Calculated properties

HSE12 run on scheelite-type SrMoO4 (I41/a), Cd substituting for Mo, 1 in 4 (remark: doubtful) finished: computed widest gap near the Fermi level = 3.823 eV
HSE06 hybrid DFT run on Al2MoO6 (P42/mnm), (001) surface, 4.3 Å film finished: computed smallest direct gap = 3.406 eV
HSE06 hybrid DFT run on Ga₅InAs₅Sb (Pm, no. 6) finished: computed widest gap near the Fermi level = 0.593 eV, computed gap between filled and empty levels = 0.593 eV
vdW-DF-cx run on Ni₃Co₆MoTi₂ (R3m, no. 160), neutral Mo_Co (next to 6 Co, 1 Mo, 2 Ni and 3 Ti), pure-element reservoirs, 36-atom supercell (remark: doubtful: it includes the strain energy of another functional's geometry) finished: formation energy = 1.59 eV
rev-vdW-DF2 run on Bi₂Sr₄Sb (I4̄2d, no. 122), Ga_Sb, on 1 of 4 sublattice sites (remark: doubtful: it includes the strain energy of another functional's geometry) finished: substitution energy = 1.54 eV
r2SCAN meta-GGA run on CaScAsO (Pmma), neutral As-on-Sc antisite, 32-atom cell finished: mean outward shift of the defect site's first shell of neighbours = 0.098 Å, largest shift of a host atom = 0.098 Å
AM05 run on trigonal barium disilicide, neutral Auᵢ, 27 atoms/cell finished: density of states within about 0.4 eV of the Fermi level = 0.308 states/eV per atom
rev-vdW-DF2 run on Ga₂Au₅Ca (Immm, no. 71) finished: density of states within about 0.4 eV of the Fermi level = 0.390 states/eV per atom
r2SCAN meta-GGA run on AlRu₄Hf₃ (Pmmm, no. 47) finished: bulk modulus = 212 GPa
BEEF-vdW run on CuGe₂P₃ (Imm2, no. 44), neutral Oᵢ, pure-element reservoirs, 30-atom supercell (remark: doubtful: it includes the strain energy of another functional's geometry) finished: formation energy = -0.98 eV
HSE06+D3(BJ) run on Sn₃TiS₆Se₂ (P3m1, no. 156), neutral Va_Se (site 1 of 2), 36 atoms/cell (remark: doubtful: the cells may differ in a second way, such as a distortion that only some of them made, so their differences needn't come from the stated change) finished: computed widest gap near the Fermi level = 0.844 eV, computed gap between filled and empty levels = 0.844 eV
r2SCAN+SOC run on In₄ZnCa₅ (P4/mmm, no. 123) finished: density of states within about 0.2 eV of the Fermi level = 0.443 states/eV per atom
HSE06 hybrid DFT run on TiVAs (P4/nmm), (100) surface, 8.9 Å film finished: density of states within about 0.2 eV of the Fermi level = 0.408 states/eV per atom
HSE06 hybrid DFT run on GaV₅B₂ (I4/mcm, no. 140), neutral Hᵢ, 32 atoms/cell finished: density of states within about 0.4 eV of the Fermi level = 0.358 states/eV per atom
BEEF-vdW run on Ti2RhPdGa2 (P-6m2), neutral Rh-on-Ga antisite (next to 3 Pd, 2 Rh and 6 Ti), 36-atom cell finished: density of states within about 0.4 eV of the Fermi level = 0.655 states/eV per atom
HSE06 hybrid DFT run on MgLaRhSi2 (I-4m2), (100) surface, 6.2 Å film finished: density of states within about 0.2 eV of the Fermi level = 0.417 states/eV per atom
HSE06 hybrid DFT run on Y2ScIn3Se6 (C2/m) finished: formation energy = -1.43 eV per atom
DFT (PBEsol) run on Y₈GeP₃S₄ (R3̄m, no. 166), neutral Va_S (site 1 of 2), 32 atoms/cell finished: density of states within about 0.4 eV of the Fermi level = 0.292 states/eV per atom
DFT (PBEsol) run on wurtzite-derived beryllium silicon nitride, substitutional Ag on the Be site, 1 in 8 finished: net spin moment of the cell = 1 μB, largest spin moment on one atom = 0.271 μB
MS-B86bl run on (112̄0) CuSr₂Si surface (R3m, no. 160), 8.3 Å thick layer finished: density of states within about 0.2 eV of the Fermi level = 0.674 states/eV per atom
r2SCAN+SOC run on Ta5Mo4 (I4/mmm), (110) surface, 6.8 Å film (remark: doubtful: it includes the strain energy of another functional's geometry) finished: surface energy = 2.87 J/m²
DFT (PBEsol) run on Pd₉Ca₂Sb₄ (P3̄m1, no. 164), neutral Va_Ca, 45 atoms/cell finished: density of states within about 0.4 eV of the Fermi level = 0.475 states/eV per atom
HSEsol run on Al₆Zn₂Fe (P31m, no. 157), Li_Zn, on 1 of 12 sublattice sites finished: density of states within about 0.4 eV of the Fermi level = 0.310 states/eV per atom
rev-vdW-DF2 run on (112̄0) GaPtBa₂ surface (R3m, no. 160), 4.5 Å thick layer finished: computed band gap = 0.00 eV
r2SCAN meta-GGA run on (112̄0) AgBa₂Si surface (R3m, no. 160), 4.6 Å thick layer finished: work function = 2.44 eV
DFT (PBEsol) run on Cu3CaYS4 (P-43m) finished: formation energy = -0.83 eV per atom
r2SCAN meta-GGA run on Sc4Ir2Au (R-3m), Cd substituting for Au, 1 in 4 finished: substitution energy = 1.28 eV
r2SCAN meta-GGA run on BiInPd₂Ti₂ (I4̄2d, no. 122) finished: lattice constant a = 6.242 Å, lattice constant c = 12.53 Å, density = 8.600 g/cm³, mean distance to the nearest neighbour = 2.667 Å, shortest distance between two atoms = 2.648 Å
r2SCAN meta-GGA run on Cu₂MgSiSTe₃ (Cm, no. 8) finished: bulk modulus = 58 GPa
PBEsol+DMFT run on vanadium oxydibromide (VOBr₂) (Immm, no. 71), two-dimensional structure, 3-layer finished: largest lasting moment of a d shell in the paramagnet = 1.079 μB, largest instantaneous moment of a d shell = 1.691 μB
HISS+SOC run on HgBi2 (P-3m1), (10-10) surface, 15.6 Å film finished: computed band gap = 0.00 eV
r2SCAN meta-GGA run on (101̄1) Sn₄Mn₆LaGe₂ surface (P6/mmm, no. 191), 12.2 Å thick layer (remark: doubtful) finished: surface energy = 0.91 J/m²